Relaxed structures from a DFT study of Hf on Ge's site at the 90° Shockley partial in Ge (Fd-3m)

They can include metastable forms and reference structures, such as a clean host or a free molecule. Learned potentials proposed many of the starting structures, and made any amorphous part.

The defect in the dipole's cell (Ge575Hf, charge -1, net moment 1 μB), relaxed in r2SCAN:
576
Lattice="19.6782 -19.7375 0.0104 21.9969 19.7375 -0.0297 0 0 16.0607" pbc="T T T"
Ge 20.497 -16.856 0.013
Ge 22.779 -16.016 0.013
Ge 15.716 -13.588 0.008
Ge 22.693 -13.557 0.01
Ge 18.036 -12.75 0.012
Ge 24.972 -12.689 0.007
Ge 11.003 -10.306 0.018
Ge 18.017 -10.28 0.01
Ge 24.953 -10.245 0.005
Ge 20.341 -9.455 0.008
Ge 20.38 -6.992 0.01
Ge 27.286 -6.98 -0.003
Ge 15.735 -6.164 0.004
Ge 22.706 -6.162 0.006
Ge 29.595 -6.18 0.016
Ge 8.614 -6.144 0.009
Ge 15.841 -3.694 0.005
Ge 22.823 -3.703 0.009
Ge 29.656 -3.734 0.032
Ge 3.829 -2.875 0.018
Ge 18.216 -2.885 0.005
Ge 25.153 -2.869 0
Ge 31.927 -2.824 0.035
Ge 18.532 -0.432 0.012
Ge 25.458 -0.418 -0.003
Ge 1.132 0.415 0.028
Ge 20.869 0.412 -0.002
Ge 28.162 2.823 0.002
Ge 35.476 2.771 -0.009
Ge 7.67 2.919 -0.004
Ge 21.155 2.866 0.007
Ge 14.357 3.015 0.018
Ge 30.571 3.607 0.037
Ge 23.5 3.7 0.009
Ge 37.783 3.678 -0.014
Ge 16.661 3.758 0.005
Ge 30.626 6.102 0.031
Ge 16.722 6.194 0.003
Ge 23.61 6.162 0.003
Ge 32.984 6.922 -0.006
Ge 19.027 7 -0.002
Ge 25.95 6.977 0.009
Ge 19.05 9.447 -0.005
Ge 25.981 9.446 0
Ge 14.46 10.253 0.012
Ge 21.352 10.279 -0.009
Ge 28.314 10.265 0.008
Ge 14.435 12.686 0.032
Ge 21.317 12.736 -0.016
Ge 28.29 12.742 -0.007
Ge 23.62 13.565 -0.014
Ge 23.524 16.025 -0.019
Ge 18.898 16.835 -0.027
Ge 3.496 -0.411 0.082
Ge 7.949 0.45 0.073
Ge 13.925 0.638 0.278
Ge 32.656 -0.491 0.873
Ge 11.605 0.648 1.308
Ge 34.924 -0.645 1.818
Ge 11.04 3 1.843
Ge 12.2 -6.085 1.944
Ge 12.238 -3.579 1.876
Ge 8.715 7.073 1.937
Ge 17.028 -16.861 2.01
Ge 19.325 -16.02 2.019
Ge 19.227 -13.562 2.016
Ge 26.123 -13.523 1.999
Ge 14.495 -12.807 2.017
Ge 21.531 -12.734 2.014
Ge 14.499 -10.308 2.01
Ge 21.503 -10.276 2.012
Ge 28.381 -10.242 1.981
Ge 16.838 -9.47 2.02
Ge 30.696 -9.489 1.999
Ge 9.837 -9.437 2.026
Ge 23.806 -9.438 2.013
Ge 30.696 -7.07 2.004
Ge 16.879 -6.989 2.023
Ge 23.841 -6.986 2.013
Ge 9.845 -6.927 2.013
Ge 19.225 -6.174 2.02
Ge 26.15 -6.164 2.005
Ge 5.035 -3.684 2.031
Ge 19.337 -3.707 2.025
Ge 26.248 -3.711 2.009
Ge 35.251 -3.048 2.001
Ge 21.686 -2.878 2.015
Ge 28.559 -2.903 2.038
Ge 7.358 -2.825 2.043
Ge 14.684 -2.82 1.99
Ge 21.946 -0.42 2.021
Ge 28.788 -0.438 1.998
Ge 17.497 0.414 2.042
Ge 24.301 0.415 1.993
Ge 39.357 0.413 1.956
Ge 4.26 2.889 2.014
Ge 17.72 2.87 2.015
Ge 24.642 2.866 2.018
Ge 34.148 3.506 1.995
Ge 20.041 3.699 2.015
Ge 27.029 3.663 2.023
Ge 6.505 3.771 1.981
Ge 13.27 3.895 1.998
Ge 34.15 6.034 1.995
Ge 27.115 6.141 2.017
Ge 20.147 6.156 2.007
Ge 13.298 6.3 2.008
Ge 29.475 6.94 2.048
Ge 15.609 7.027 2.009
Ge 22.465 6.992 2.008
Ge 29.501 9.439 2.019
Ge 15.614 9.454 2.011
Ge 22.501 9.454 2.002
Ge 17.908 10.27 2.002
Ge 24.821 10.283 2.003
Ge 17.871 12.712 1.994
Ge 24.796 12.75 1.998
Ge 20.155 13.553 1.992
Ge 27.116 13.585 2
Ge 20.056 16.005 1.979
Ge 22.333 16.848 1.985
Ge 22.009 19.31 1.988
Ge 32.968 -6.228 2.054
Ge 32.945 -3.782 2.065
Ge 15.181 -0.389 2.087
Ge 4.668 0.437 2.089
Ge 31.677 2.755 2.107
Ge 7.082 -0.354 2.198
Ge 31.081 0.335 2.491
Ge 11.744 -0.358 3.613
Ge 11.135 -2.766 3.912
Ge 38.239 -0.436 3.946
Ge 35.865 0.368 3.863
Ge 9.883 3.856 3.863
Ge 9.871 6.279 3.921
Ge 20.502 -16.851 4.028
Ge 22.782 -16.011 4.031
Ge 15.727 -13.584 4.02
Ge 22.686 -13.56 4.023
Ge 18.046 -12.751 4.023
Ge 24.974 -12.727 4.017
Ge 11.006 -10.306 4.028
Ge 18.023 -10.285 4.022
Ge 24.94 -10.283 4.016
Ge 20.344 -9.461 4.021
Ge 27.233 -9.463 3.997
Ge 13.335 -9.433 4.009
Ge 20.382 -6.999 4.022
Ge 27.239 -7.036 4.01
Ge 13.354 -6.927 3.987
Ge 29.549 -6.3 4.006
Ge 22.703 -6.166 4.02
Ge 8.684 -6.053 4.031
Ge 15.717 -6.135 4.029
Ge 29.574 -3.894 4.02
Ge 36.353 -3.797 4.032
Ge 15.795 -3.653 4.038
Ge 22.811 -3.709 4.02
Ge 8.673 -3.531 4.024
Ge 3.802 -2.882 4.027
Ge 18.19 -2.869 4.035
Ge 25.133 -2.883 4.015
Ge 3.468 -0.419 4.034
Ge 25.355 -0.424 4.016
Ge 1.137 0.424 4.007
Ge 27.675 0.375 3.994
Ge 35.49 2.827 3.976
Ge 14.293 2.904 3.983
Ge 21.157 2.868 4.025
Ge 7.617 3.018 4.016
Ge 16.608 3.698 4.017
Ge 23.502 3.704 4.021
Ge 37.809 3.686 3.986
Ge 16.703 6.148 4.01
Ge 23.615 6.171 4.016
Ge 32.994 6.921 4.011
Ge 19.01 6.973 4.012
Ge 25.956 6.993 4.015
Ge 12.16 7.07 4.012
Ge 19.042 9.425 4.004
Ge 12.156 9.488 4.015
Ge 25.997 9.47 4.01
Ge 14.466 10.253 4.015
Ge 21.342 10.267 4.008
Ge 28.335 10.309 4.015
Ge 14.448 12.681 4.025
Ge 21.31 12.725 4
Ge 28.336 12.803 4.005
Ge 16.732 13.504 4.016
Ge 23.61 13.556 4.002
Ge 23.507 16.014 3.993
Ge 18.913 16.842 3.99
Ge 31.803 -2.989 4.13
Ge 18.492 -0.415 4.099
Ge 14.041 0.442 4.069
Ge 20.856 0.414 4.057
Ge 28.158 2.814 4.056
Ge 30.599 3.585 4.144
Ge 30.636 6.089 4.081
Ge 8.047 0.629 4.302
Ge 31.203 -0.66 4.753
Ge 10.357 0.64 5.343
Ge 28.912 -0.644 5.823
Ge 34.947 -0.457 5.935
Ge 10.918 2.982 5.871
Ge 17.013 -16.866 6.034
Ge 19.315 -16.029 6.037
Ge 19.22 -13.569 6.036
Ge 26.118 -13.511 6.04
Ge 14.552 -12.744 6.029
Ge 21.524 -12.744 6.034
Ge 14.528 -10.266 6.015
Ge 21.492 -10.287 6.032
Ge 28.385 -10.259 6
Ge 23.796 -9.459 6.024
Ge 30.686 -9.464 6.031
Ge 9.837 -9.443 6.037
Ge 16.862 -9.449 6.028
Ge 16.896 -6.98 6.026
Ge 23.82 -7.011 6.029
Ge 30.685 -7.043 6.034
Ge 9.846 -6.937 6.035
Ge 32.989 -6.281 6.049
Ge 19.239 -6.169 6.029
Ge 26.125 -6.206 6.02
Ge 12.196 -6.093 6.012
Ge 26.186 -3.77 6.028
Ge 5.014 -3.701 6.026
Ge 19.351 -3.708 6.031
Ge 12.226 -3.589 5.988
Ge 28.488 -3.028 6.01
Ge 21.699 -2.876 6.031
Ge 35.184 -2.933 6.003
Ge 7.318 -2.819 6.02
Ge 21.985 -0.423 6.049
Ge 24.316 0.423 6.039
Ge 39.372 0.411 5.962
Ge 4.26 2.9 6.03
Ge 17.704 2.867 6.034
Ge 24.63 2.877 6.034
Ge 13.229 3.739 5.999
Ge 20.034 3.691 6.03
Ge 27.001 3.69 6.034
Ge 34.318 3.663 6.025
Ge 6.512 3.792 6.044
Ge 34.23 6.14 6.014
Ge 13.265 6.185 6.005
Ge 20.141 6.152 6.023
Ge 27.104 6.161 6.029
Ge 8.729 7.046 5.957
Ge 15.577 6.974 6.012
Ge 22.463 6.984 6.023
Ge 29.457 6.977 6.047
Ge 15.602 9.409 6.009
Ge 22.497 9.447 6.017
Ge 29.493 9.463 6.027
Ge 17.902 10.233 6.012
Ge 24.817 10.273 6.018
Ge 17.882 12.673 6.006
Ge 24.788 12.739 6.01
Ge 20.156 13.551 6.005
Ge 27.104 13.573 6.009
Ge 20.072 16.009 5.998
Ge 22.348 16.852 6.004
Ge 22.05 19.32 5.994
Ge 32.966 -3.861 6.071
Ge 14.641 -2.818 6.073
Ge 6.797 -0.382 6.13
Ge 4.49 0.432 6.071
Ge 17.327 0.423 6.113
Ge 31.993 2.805 6.12
Ge 14.899 -0.35 6.212
Ge 32.673 0.395 6.327
Ge 10.227 -0.39 7.622
Ge 10.854 -2.802 7.918
Ge 27.924 0.351 7.91
Ge 9.885 3.84 7.913
Ge 22.776 -16.019 8.048
Ge 15.729 -13.573 8.045
Ge 22.689 -13.561 8.043
Ge 18.048 -12.742 8.047
Ge 24.969 -12.694 8.04
Ge 11.009 -10.297 8.047
Ge 18.022 -10.273 8.043
Ge 24.947 -10.251 8.036
Ge 13.347 -9.456 8.026
Ge 20.344 -9.452 8.041
Ge 27.249 -9.434 8.009
Ge 13.383 -6.967 8.003
Ge 20.381 -6.989 8.043
Ge 27.275 -6.994 8.026
Ge 15.739 -6.161 8.037
Ge 22.706 -6.163 8.039
Ge 29.585 -6.202 8.042
Ge 8.614 -6.141 8.039
Ge 29.626 -3.759 8.043
Ge 36.345 -3.805 7.983
Ge 8.53 -3.665 8.029
Ge 15.845 -3.691 8.039
Ge 22.816 -3.701 8.045
Ge 18.221 -2.881 8.042
Ge 25.148 -2.875 8.037
Ge 25.512 -0.427 7.987
Ge 38.336 -0.44 7.992
Ge 36.024 0.359 7.96
Ge 28.203 2.82 7.999
Ge 35.518 2.805 8.037
Ge 7.667 2.918 8.027
Ge 21.155 2.866 8.041
Ge 14.354 3.015 8.049
Ge 23.499 3.699 8.044
Ge 37.819 3.696 8.029
Ge 16.657 3.761 8.035
Ge 30.644 6.102 8.03
Ge 16.718 6.197 8.03
Ge 23.607 6.162 8.035
Ge 9.861 6.262 7.966
Ge 32.998 6.934 8.02
Ge 12.16 7.036 8.007
Ge 19.026 6.998 8.03
Ge 25.947 6.977 8.038
Ge 19.05 9.443 8.026
Ge 25.979 9.448 8.029
Ge 12.158 9.457 8.013
Ge 14.474 10.21 8.018
Ge 21.35 10.281 8.023
Ge 28.309 10.278 8.032
Ge 14.463 12.627 8.02
Ge 21.316 12.737 8.018
Ge 28.287 12.752 8.021
Ge 16.733 13.495 7.997
Ge 23.619 13.568 8.019
Ge 23.525 16.027 8.017
Ge 18.91 16.83 7.999
Ge 20.493 -16.857 8.051
Ge 31.943 -3.02 8.112
Ge 3.829 -2.873 8.052
Ge 3.49 -0.411 8.122
Ge 18.543 -0.429 8.057
Ge 1.122 0.415 8.079
Ge 7.946 0.45 8.104
Ge 20.886 0.411 8.051
Ge 30.616 3.6 8.051
Ge 13.922 0.638 8.31
Ge 32.526 -0.666 8.528
Ge 11.602 0.647 9.339
Ge 34.745 -0.65 9.784
Ge 12.238 -3.578 9.907
Ge 11.039 3 9.874
Ge 26.12 -13.527 10.032
Ge 21.529 -12.734 10.049
Ge 14.502 -10.304 10.043
Ge 21.504 -10.276 10.045
Ge 28.375 -10.25 10.013
Ge 30.686 -9.495 10.032
Ge 23.808 -9.436 10.046
Ge 30.686 -7.077 10.038
Ge 23.845 -6.984 10.046
Ge 9.846 -6.926 10.042
Ge 26.157 -6.161 10.036
Ge 12.201 -6.083 9.975
Ge 33.028 -3.996 10.044
Ge 26.258 -3.707 10.043
Ge 35.241 -3.039 10.005
Ge 14.684 -2.819 10.022
Ge 28.82 -0.449 10.037
Ge 24.407 0.404 10.035
Ge 39.328 0.401 10.045
Ge 4.258 2.887 10.048
Ge 17.718 2.878 10.048
Ge 24.662 2.862 10.038
Ge 34.169 3.517 10.034
Ge 27.049 3.648 10.035
Ge 20.04 3.7 10.048
Ge 6.503 3.769 10.013
Ge 13.268 3.895 10.029
Ge 34.155 6.042 10.025
Ge 27.125 6.133 10.033
Ge 20.145 6.157 10.039
Ge 13.296 6.3 10.039
Ge 15.608 7.026 10.041
Ge 22.464 6.993 10.04
Ge 29.477 6.954 10.043
Ge 8.712 7.066 9.969
Ge 29.5 9.449 10.031
Ge 15.614 9.451 10.043
Ge 22.499 9.455 10.034
Ge 17.906 10.269 10.03
Ge 24.82 10.283 10.034
Ge 17.869 12.71 10.023
Ge 24.795 12.749 10.03
Ge 20.152 13.553 10.025
Ge 27.115 13.585 10.033
Ge 20.053 16.004 10.016
Ge 22.329 16.847 10.021
Ge 21.992 19.308 10.044
Ge 17.024 -16.869 10.064
Ge 19.321 -16.023 10.061
Ge 19.225 -13.564 10.053
Ge 14.498 -12.803 10.051
Ge 16.841 -9.467 10.053
Ge 9.839 -9.435 10.055
Ge 16.883 -6.986 10.057
Ge 33.006 -6.385 10.055
Ge 19.231 -6.17 10.054
Ge 5.034 -3.685 10.065
Ge 19.346 -3.702 10.062
Ge 21.7 -2.873 10.056
Ge 28.576 -2.907 10.061
Ge 7.357 -2.825 10.075
Ge 15.18 -0.387 10.119
Ge 22.014 -0.42 10.058
Ge 4.669 0.436 10.124
Ge 17.495 0.42 10.076
Ge 31.703 2.779 10.115
Ge 7.083 -0.354 10.23
Ge 31.132 0.357 10.164
Ge 11.742 -0.358 11.643
Ge 11.134 -2.767 11.943
Ge 9.883 3.854 11.894
Ge 24.977 -12.72 12.049
Ge 24.949 -10.272 12.048
Ge 13.334 -9.432 12.04
Ge 27.243 -9.446 12.03
Ge 27.261 -7.011 12.042
Ge 13.355 -6.927 12.018
Ge 29.569 -6.248 12.044
Ge 36.342 -3.795 12.049
Ge 31.941 -3.134 12.028
Ge 38.11 -0.449 11.998
Ge 35.641 0.269 11.975
Ge 1.139 0.422 12.045
Ge 35.435 2.764 12.034
Ge 14.292 2.905 12.014
Ge 7.618 3.016 12.047
Ge 23.515 3.698 12.045
Ge 37.763 3.651 12.028
Ge 16.698 6.158 12.048
Ge 23.621 6.166 12.041
Ge 9.87 6.277 11.952
Ge 32.992 6.922 12.04
Ge 19.009 6.977 12.044
Ge 25.965 6.984 12.038
Ge 12.158 7.069 12.044
Ge 19.038 9.428 12.036
Ge 12.153 9.487 12.048
Ge 26 9.463 12.035
Ge 21.34 10.268 12.04
Ge 28.339 10.299 12.042
Ge 21.305 12.725 12.033
Ge 28.338 12.795 12.035
Ge 16.724 13.506 12.038
Ge 23.607 13.554 12.034
Ge 23.502 16.011 12.027
Ge 18.9 16.846 12.02
Ge 20.505 -16.853 12.065
Ge 22.784 -16.008 12.065
Ge 15.706 -13.61 12.056
Ge 22.689 -13.556 12.056
Ge 18.03 -12.764 12.058
Ge 11.007 -10.306 12.058
Ge 18.019 -10.293 12.055
Ge 20.343 -9.462 12.053
Ge 20.39 -6.998 12.054
Ge 22.714 -6.159 12.054
Ge 8.684 -6.056 12.062
Ge 15.718 -6.134 12.06
Ge 29.623 -3.822 12.059
Ge 15.796 -3.652 12.069
Ge 22.837 -3.7 12.057
Ge 8.672 -3.534 12.055
Ge 3.798 -2.885 12.061
Ge 18.192 -2.866 12.066
Ge 25.169 -2.866 12.057
Ge 31.961 -0.736 12.148
Ge 3.469 -0.422 12.069
Ge 18.506 -0.413 12.123
Ge 25.49 -0.416 12.079
Ge 14.037 0.443 12.097
Ge 20.879 0.413 12.078
Ge 27.864 0.369 12.13
Ge 28.171 2.832 12.08
Ge 21.167 2.868 12.051
Ge 16.605 3.706 12.051
Ge 30.567 3.651 12.125
Ge 30.626 6.129 12.07
Ge 14.47 10.233 12.06
Ge 14.453 12.652 12.082
Ge 8.051 0.628 12.333
Ge 10.36 0.64 13.376
Ge 10.92 2.982 13.903
Ge 14.515 -10.285 14.045
Ge 28.385 -10.258 14.03
Ge 12.194 -6.094 14.042
Ge 12.225 -3.591 14.017
Ge 35.197 -2.941 14.034
Ge 34.526 -0.555 14.04
Ge 39.338 0.395 13.973
Ge 13.231 3.74 14.03
Ge 34.192 6.094 14.048
Ge 13.266 6.186 14.036
Ge 8.729 7.047 13.987
Ge 22.499 9.444 14.045
Ge 17.898 10.239 14.045
Ge 24.821 10.267 14.045
Ge 17.872 12.68 14.035
Ge 24.789 12.734 14.038
Ge 20.149 13.552 14.038
Ge 27.107 13.564 14.04
Ge 20.056 16.009 14.03
Ge 22.336 16.85 14.034
Ge 22.03 19.316 14.017
Ge 17 -16.879 14.063
Ge 19.304 -16.034 14.067
Ge 19.218 -13.572 14.066
Ge 26.12 -13.51 14.07
Ge 14.52 -12.772 14.059
Ge 21.524 -12.739 14.065
Ge 21.501 -10.279 14.063
Ge 16.85 -9.461 14.058
Ge 30.681 -9.46 14.061
Ge 9.837 -9.448 14.068
Ge 23.807 -9.441 14.055
Ge 16.892 -6.988 14.055
Ge 23.847 -6.987 14.06
Ge 30.679 -7.04 14.068
Ge 9.845 -6.941 14.065
Ge 32.975 -6.277 14.095
Ge 19.236 -6.173 14.058
Ge 26.159 -6.161 14.053
Ge 32.98 -3.859 14.111
Ge 5.016 -3.708 14.056
Ge 19.354 -3.71 14.058
Ge 26.269 -3.713 14.06
Ge 21.704 -2.875 14.059
Ge 28.585 -2.909 14.067
Ge 7.319 -2.822 14.05
Ge 14.638 -2.818 14.101
Ge 29.174 -0.523 14.051
Ge 22.003 -0.423 14.069
Ge 4.499 0.432 14.098
Ge 17.325 0.423 14.132
Ge 24.341 0.419 14.061
Ge 31.826 2.811 14.092
Ge 4.265 2.9 14.059
Ge 17.706 2.868 14.061
Ge 24.637 2.874 14.062
Ge 34.219 3.601 14.057
Ge 20.038 3.692 14.055
Ge 27.005 3.69 14.068
Ge 6.515 3.793 14.074
Ge 20.144 6.154 14.051
Ge 27.106 6.159 14.059
Ge 15.574 6.983 14.056
Ge 22.468 6.982 14.05
Ge 29.46 6.964 14.079
Ge 15.596 9.422 14.067
Ge 29.495 9.452 14.059
Ge 6.803 -0.384 14.159
Ge 14.898 -0.35 14.237
Hf 31.839 0.185 14.518
Ge 10.228 -0.39 15.654
Ge 10.855 -2.803 15.948
Ge 35.944 0.322 15.885
Ge 9.887 3.842 15.944
Ge 27.254 -9.422 16.038
Ge 13.379 -6.972 16.032
Ge 36.335 -3.813 16.022
Ge 38.286 -0.439 15.995
Ge 27.84 0.359 15.967
Ge 9.864 6.265 15.996
Ge 12.162 7.039 16.037
Ge 12.159 9.46 16.041
Ge 16.725 13.495 16.034
Ge 13.34 -9.463 16.056
Ge 8.531 -3.667 16.059
